DFT results

Crystal & System & Method & Remark & log10 of the upper-bound rate coefficient in s⁻¹ (300 °C, 100 Pa N₂ buffer gas) \\
\hline
gas-phase reaction Al(CH3CH(CH2)CH3)2(iPr-amd) → Al(CH3CH(CH2)CH3)2 + iPr-amd & iPr-amd: N,N'-diisopropylacetamidinate & a collision-limit estimate on ωB97M-V//PBE0-D3(BJ) with Lindemann falloff & not checked against measurements & -26.3 \\
gas-phase reaction MoBr3 → MoBr2 + Br & - & a collision-limit estimate on ωB97M-V//PBE0-D3(BJ) with Lindemann falloff & not checked against measurements & -14.6 \\
the gas-phase reaction PtI2 → PtI + I & - & a collision-limit estimate on PBE0-D3(BJ) with Lindemann falloff & not checked against measurements; spin-orbit coupling is treated only roughly & -11.4 \\
the gas-phase reaction CF4 → CF3 + F & - & a collision-limit estimate on PBE0-D3(BJ) with Lindemann falloff & not checked against measurements & -31.9 \\
gas-phase reaction CH3CH(CH3)CH3 → CH3CHCH3 + CH3 & - & a collision-limit estimate on ωB97M-V//PBE0-D3(BJ) with Lindemann falloff & not checked against measurements & -13.6 \\
the gas-phase reaction IrCp(CO)2 → Ir(CO)2 + Cp & - & a collision-limit estimate on r²SCAN-D4//PBE0-D3(BJ) with Lindemann falloff & not checked against measurements; spin-orbit coupling is treated only roughly & -15.9 \\
gas-phase reaction MoCp(CO)2(NO) → MoCp(CO)2 + NO & - & a collision-limit estimate on r²SCAN-D4//PBE0-D3(BJ) with Lindemann falloff & not checked against measurements; a ground state's spin is unsure & -14.7 \\
gas-phase reaction Al(iPr-amd)Cl2 → Al(CH3CH(CH3)NC(CH3)NCHCH3)Cl2 + CH3 & iPr-amd: N,N'-diisopropylacetamidinate & a collision-limit estimate on CCSD(T)//PBE0-D3(BJ) with Lindemann falloff & not checked against measurements & -10.6 \\
gas-phase reaction CH3N(CH3)CH2CHNCH3 → CH3NCHCH2 + N(CH3)2 & - & a collision-limit estimate on ωB97M(2)//PBE0-D3(BJ) with Lindemann falloff & not checked against measurements & -6.3 \\
gas-phase reaction HCOOH → COOH + H & - & a collision-limit estimate on r²SCAN-D4//PBE0-D3(BJ) with Lindemann falloff & not checked against measurements & -22.2 \\
gas-phase reaction BHCl2 → BCl2 + H & - & a collision-limit estimate on ωB97M-V//PBE0-D3(BJ) with Lindemann falloff & not checked against measurements & -27.6 \\
gas-phase reaction Al(acac)I2 → AlI2 + acac & acac: acetylacetonate & a collision-limit estimate on r²SCAN-D4//PBE0-D3(BJ) with Lindemann falloff & not checked against measurements & -28.5 \\
the gas-phase reaction WO2F → WOF + O & - & a collision-limit estimate on r²SCAN-D4//PBE0-D3(BJ) with Lindemann falloff & not checked against measurements & -49.7 \\
gas-phase reaction MeCpH → MeCp + H & MeCpH: 1-methylcyclopentadiene & a collision-limit estimate on r²SCAN-D4//PBE0-D3(BJ) with Lindemann falloff & not checked against measurements & -11.8 \\
the gas-phase reaction WO3 → WO2 + O & - & a collision-limit estimate on CCSD(T)//PBE0-D3(BJ) with Lindemann falloff & not checked against measurements; the products need a change of spin & -38.8 \\
gas-phase reaction Al(C2H5)2F → Al(C2H5)2 + F & - & a collision-limit estimate on r²SCAN-D4//PBE0-D3(BJ) with Lindemann falloff & not checked against measurements & -42.8 \\
the gas-phase reaction PtO2 → PtO + O & - & a collision-limit estimate on ωB97M-V//PBE0-D3(BJ) with Lindemann falloff & not checked against measurements & -26.7 \\
gas-phase reaction Al(C2H5)2(CH3) → Al(C2H5)(CH2)(CH3) + CH3 & - & a collision-limit estimate on PBE0-D3(BJ) with Lindemann falloff & not checked against measurements & -11.6 \\
gas-phase reaction Rh(acac)(cod) → Rh(cod) + acac & acac: acetylacetonate, cod: 1,5-cyclooctadiene & a collision-limit estimate on CCSD(T)//PBE0-D3(BJ) with Lindemann falloff & not checked against measurements & -17.9 \\
gas-phase reaction Al(N(CH3)2)Br2 → Al(N(CH3)2)Br + Br & - & a collision-limit estimate on ωB97M-V//PBE0-D3(BJ) with Lindemann falloff & not checked against measurements & -21.5 \\
the gas-phase reaction CH3C(CH2)CH3 → CH3C(CH2)CH2 + H & - & a collision-limit estimate on PBE0-D3(BJ) with Lindemann falloff & not checked against measurements & -14.7 \\
the gas-phase reaction RuCl2(CO)3 → RuCl(CO)3 + Cl & - & a collision-limit estimate on ωB97M-V//PBE0-D3(BJ) with Lindemann falloff & not checked against measurements & -8.6 \\
gas-phase reaction W(C6H6)2 → W(C6H6) + C6H6 & - & a collision-limit estimate on r²SCAN-D4//PBE0-D3(BJ) with Lindemann falloff & not checked against measurements; a ground state's spin is unsure; the products need a change of spin & -15.1 \\
gas-phase reaction BBr3 → BBr2 + Br & - & a collision-limit estimate on ωB97M-V//PBE0-D3(BJ) with Lindemann falloff & not checked against measurements & -23.9 \\
the gas-phase reaction IrF6 → IrF5 + F & - & a collision-limit estimate on ωB97M(2)//PBE0-D3(BJ) with Lindemann falloff & not checked against measurements & -8.3 \\
gas-phase reaction Al(CH3CH(CH2)CH3)2(hfac) → Al(CH3CH(CH2)CH3)(hfac) + CH3CH(CH2)CH3 & hfac: hexafluoroacetylacetonate & a collision-limit estimate on ωB97M(2)//PBE0-D3(BJ) with Lindemann falloff & not checked against measurements & -1.4 \\
gas-phase reaction Sc(acac)3 → Sc(acac)2(CH3) + CH3C(O)CHCO & acac: acetylacetonate & transition-state theory on ωB97M-V with Lindemann falloff & this method missed its lab check on main-group rates; the saddle lies below the separated products; a bond opens before this saddle, over an unknown barrier & -13.7 \\
gas-phase reaction AlBr2Cl → AlBrCl + Br & - & a collision-limit estimate on ωB97M-V//PBE0-D3(BJ) with Lindemann falloff & not checked against measurements & -23.3 \\
gas-phase reaction Al(N(CH3)2)F2 → Al(CH3N)F2 + CH3 & - & a collision-limit estimate on r²SCAN-D4//PBE0-D3(BJ) with Lindemann falloff & not checked against measurements & -10.9 \\
gas-phase reaction Al(C2H5)2I → Al(C2H5)2 + I & - & a collision-limit estimate on ωB97M(2)//PBE0-D3(BJ) with Lindemann falloff & not checked against measurements & -17.0 \\
gas-phase reaction Ru(CH2CHCHCH2)(PhEt) → Ru(PhEt) + CH2CHCHCH2 & PhEt: ethylbenzene & a collision-limit estimate on ωB97M-V//PBE0-D3(BJ) with Lindemann falloff & not checked against measurements; unsure, as CCSD(T) disagrees; the products need a change of spin & -10.0 \\
gas-phase reaction SiF2(CH3)2 → SiF2(CH2)(CH3) + H & - & a collision-limit estimate on r²SCAN-D4//PBE0-D3(BJ) with Lindemann falloff & not checked against measurements & -19.9 \\